DFT results

- β-Ga2O3, defect pair of Ga-site In and Ga-site Zn (In(Ga)–Zn(Ga)), charge 0, spin 1/2, on the Ga site with 4 O at a mean 1.84 Å and the Ga site with 6 O at a mean 2.00 Å, about Cs symmetry, nucleus: Ga with 4 O at 1.83 to 1.87 Å, 4.44 Å from the atom with the most spin, mean of 2 alike: HSE06 (remark: the isotropic part lacks core polarization) isotropic hyperfine parameter a(⁶⁹Ga) -3.32 MHz, ⁶⁹Ga anisotropic hyperfine parameter b (A∥ = a + 2b) 0.74 MHz
- zinc-blende GaAs, Ga-site vanadium, charge -1, spin 3/2, about C3v symmetry, nucleus: Ga with 4 As at 2.44 to 2.47 Å, 3.98 Å from the atom with the most spin, mean of 6 alike: HSE06 (remark: the isotropic part lacks core polarization) isotropic hyperfine parameter a(⁶⁹Ga) 28.0 MHz, ⁶⁹Ga anisotropic hyperfine parameter b (A∥ = a + 2b) 0.80 MHz
- wurtzite GaN in P6_3mc, defect pair of Ga-site Fe and Ga-site Li (Fe(Ga)–Li(Ga)), charge -1, spin 3, about Cs symmetry, nucleus: Ga with 4 N at 1.92 to 1.95 Å, 5.23 Å from the atom with the most spin: DD-PBE0 on HSE06 geometries (remark: a state with opposed spins is lower; not HSE06's ground state; the isotropic part lacks core polarization) isotropic hyperfine parameter a(⁶⁹Ga) -15.5 MHz, ⁶⁹Ga anisotropic hyperfine parameter b (A∥ = a + 2b) 0.47 MHz
- zinc-blende GaP, Ga-site Zr (Zr(Ga)), charge -1, spin 1, about Td symmetry, nucleus: Ga with 4 P at 2.35 to 2.36 Å, 7.72 Å from the atom with the most spin, mean of 12 alike: DD-PBE0 on HSE06 geometries (remark: a mean over unlike nuclei or directions; the isotropic part lacks core polarization) isotropic hyperfine parameter a(⁶⁹Ga) 5.40 MHz, ⁶⁹Ga anisotropic hyperfine parameter b (A∥ = a + 2b) 0.18 MHz